compound, case, theory, remark, result
amorphous HfO2 with 6.7 OH per nm², "reaction O-Hf(NMe2)3* + H2O → O-Hf(NMe2)2(OH)* + HNMe2 (co-reactant's ligand exchange; following O-H* + Hf(NMe2)4 → O-Hf(NMe2)3* + HNMe2; the grafted Hf is bonded to one O and one OH of the surface), 1.19 nm² cell", r²SCAN+rVV10, not checked against measurements; one patch of a glass that a learned potential made, "adsorption energy before reaction, E(adsorbed) − E(separated) -0.87 eV; reaction energy after desorption of the gaseous product, relative to the separated reactants -0.87 eV; ΔE_rxn from the separated reactants to the adsorbed products, prior to desorption -1.44 eV; energy of desorption of the gaseous product 0.57 eV"
β-Si₃N₄(0001) with surface densities of 6.0 NH₂/nm² and 6.0 NH/nm², "etch step (*N)2SiF2 + H2O(g) → (*N)SiF2(OH) + *NH (H2O breaking the Si-N back bond; once the site has reacted with 1 HF; the site also has a dative bond to *NH2), 1.50 nm² supercell", RPBE//r²SCAN+rVV10, not checked against measurements, E_ads of the reactant prior to reaction (more negative = stronger binding) -0.15 eV; energy of the product relative to the separated reactants -0.11 eV
H-terminated Si(110) except at the reaction site, "reaction GeH3Cl(g) → GeH3* + Cl* (dissociative adsorption) at two bonded surface atoms (bare Si and bare Si), 1.25 nm² supercell", HSE06-D3(BJ)//r²SCAN+rVV10 with a CCSD(T) cluster correction, not checked against measurements, "adsorption energy before reaction, E(adsorbed) − E(separated) -0.54 eV; E(product) − E(separated reactants) -2.88 eV"
α-cristobalite SiO2(101) with 4.9 single silanols per nm², "etch step (*O)3SiBr + HF(g) → (*O)3SiF + HBr(g) (HF replacing Br), 1.63 nm² cell", rev-vdW-DF2//r²SCAN+rVV10, not checked against measurements, E_ads = E(surface + reactant) − E(surface) − E(reactant) -0.51 eV; relative energy of the separated products (separated reactants = 0) -0.51 eV; ΔE (separated reactants → adsorbed products) -0.79 eV; desorption energy E_des of the volatile product 0.28 eV
bare (10-10) face of GaN with +3.0% strain parallel to the surface, "reaction Ga(CH3)3(g) → Ga(CH3)2* + CH3* (dissociative adsorption; Ga(CH3)2 goes to the N atom and CH3 to the Ga atom) at two bonded surface atoms (bare Ga and bare N), 1.40 nm² supercell", r²SCAN+rVV10, not checked against measurements, "adsorption energy before reaction, E(adsorbed) − E(separated) -1.58 eV; E(product) − E(separated reactants) -2.47 eV"
otherwise H-terminated Si(001)-(2×1), "reaction Ge2H6(g) → GeH3* + GeH3* (dissociative adsorption; GeH3 goes to the Ga atom and GeH3 to the Si atom) at the two atoms of one dimer (bare Si and bare Ga), 2.36 nm² supercell", HSE06-D3(BJ)//r²SCAN+rVV10 with a ωB97M-V cluster correction, not checked against measurements, "adsorption energy before reaction, E(adsorbed) − E(separated) -0.64 eV; E(product) − E(separated reactants) -1.10 eV"
LaF₃(0001), "ligand transfer F* + AlCl(CH3)2 → Cl* + AlF(CH3)2, which hands Cl to a top La atom (originally bonded to 9 F), 1.33 nm² supercell", RPBE//r²SCAN+rVV10, not checked against measurements, "E_ads of the reactant prior to reaction (more negative = stronger binding) -0.64 eV; ΔEr from isolated reactants to desorbed products -0.15 eV; ΔE_rxn (separated reactants → adsorbed products, before desorption) -1.05 eV; ΔE_des of the gaseous product 0.90 eV"
amorphous Al₂O₃ with 7.2 F/nm², "ligand transfer F* + AlCl(CH3)2 → Cl* + AlF(CH3)2, which hands Cl to a top Al atom (originally bonded to 2 O and 2 F), 1.11 nm² supercell", RPBE//r²SCAN+rVV10, "not checked against measurements; one patch of a glass that a learned potential made; the surface is metastable, as it has a lower form", "E_ads of the reactant prior to reaction (more negative = stronger binding) -0.91 eV; ΔEr from isolated reactants to desorbed products 0.08 eV; ΔE_rxn (separated reactants → adsorbed products, before desorption) -0.21 eV; ΔE_des of the gaseous product 0.29 eV"
amorphous InGaZnO₄ with 6.9 OH/nm², "reaction O-Si(SiCl3)Cl2* + H2O → O-Si(SiCl3)Cl(OH)* + HCl (co-reactant's ligand exchange; following O-H* + Si2Cl6 → O-Si(SiCl3)Cl2* + HCl; the grafted Si is bonded to one O of the surface; SiCl3 = trichlorosilyl), 1.16 nm² supercell", RPBE//r²SCAN+rVV10, not checked against measurements; one patch of a glass that a learned potential made, "adsorption energy before reaction, E(adsorbed) − E(separated) -0.09 eV; reaction energy after desorption of the gaseous product, relative to the separated reactants 0.01 eV; overall reaction energy at the best site found, separated reactants to separated products -0.31 eV; ΔE_rxn from the separated reactants to the adsorbed products, prior to desorption -0.01 eV; energy of desorption of the gaseous product 0.02 eV"
clean AlN(10-10), "etch step CH2F2(g) → CH2 (on 1 N) + 2 F (each on 1 Al) (CH2F2 breaking its C-F bond), cell area 0.93 nm²", r²SCAN+rVV10, not checked against measurements, E_ads = E(surface + reactant) − E(surface) − E(reactant) -1.02 eV; energy change on forming the product from the separated reactants -5.70 eV
hydroxylated hexagonal La₂O₃(0001) surface with 10.0 OH/nm², "reaction O-Hf(NEtMe)3* + H2O → O-Hf(NEtMe)2(OH)* + HNEtMe (co-reactant's ligand exchange; following O-H* + Hf(NEtMe)4 → O-Hf(NEtMe)3* + HNEtMe; the grafted Hf is bonded to one O and one OH of the surface), 1.20 nm² supercell", rev-vdW-DF2//r²SCAN+rVV10, not checked against measurements, "adsorption energy before reaction, E(adsorbed) − E(separated) -0.78 eV; reaction energy after desorption of the gaseous product, relative to the separated reactants -0.52 eV; ΔE_rxn from the separated reactants to the adsorbed products, prior to desorption -1.04 eV; energy of desorption of the gaseous product 0.51 eV"
"Ge(100)-(2×1) with each dimer carrying OH on one atom and H on the other, OH always on the same side of the row", "reaction O-H* + WF6 → O-WF5* + HF (first ligand exchange), 1.28 nm² supercell", RPBE//r²SCAN+rVV10, not checked against measurements, "adsorption energy before reaction, E(adsorbed) − E(separated) 0.39 eV; reaction energy after desorption of the gaseous product, relative to the separated reactants -0.03 eV; ΔE_rxn from the separated reactants to the adsorbed products, prior to desorption -0.29 eV; energy of desorption of the gaseous product 0.26 eV"
"H-covered Si(001)-2×1, with one P atom just under the site", "reaction PH3(g) + H* → PH2* + H2(g) (exchange with a surface group; the two bonds swap partners) at a surface Si atom, 2.36 nm² cell", r²SCAN+rVV10, not checked against measurements, "adsorption energy before reaction, E(adsorbed) − E(separated) -0.22 eV; reaction energy after desorption of the gaseous product, relative to the separated reactants -0.29 eV; ΔE_rxn from the separated reactants to the adsorbed products, prior to desorption -0.31 eV; energy of desorption of the gaseous product 0.02 eV"
MgF2(110), "ligand transfer F* + BCl3 → Cl* + BFCl2, which hands Cl to a top Mg atom (originally bonded to 5 F), 1.58 nm² cell", rev-vdW-DF2//r²SCAN+rVV10, not checked against measurements, E_ads of the reactant prior to reaction (more negative = stronger binding) -0.60 eV
Cl-passivated Si(001)-(2×1), "reaction Ge2H6(g) + Cl* → GeH3* + GeH3Cl(g) (exchange with a surface group; the two bonds swap partners) at a surface Ge atom next to Si, 2.36 nm² supercell", r²SCAN+rVV10, not checked against measurements, "adsorption energy before reaction, E(adsorbed) − E(separated) -0.23 eV; reaction energy after desorption of the gaseous product, relative to the separated reactants -0.28 eV; ΔE_rxn from the separated reactants to the adsorbed products, prior to desorption -0.21 eV"
"stepped (000-1) surface of 4H-SiC (bilayer step height), all other surface sites capped by H", "reaction H(g) + CH3* → CH2* + H2(g) (abstraction by a radical) at a surface Si atom at a step's edge, neighbouring Si site occupied by H, cell area 2.62 nm²", RPBE//r²SCAN+rVV10, not checked against measurements, "adsorption energy before reaction, E(adsorbed) − E(separated) 0.09 eV; reaction energy after desorption of the gaseous product, relative to the separated reactants -0.30 eV; ΔE_rxn from the separated reactants to the adsorbed products, prior to desorption -0.29 eV; energy of desorption of the gaseous product -0.01 eV"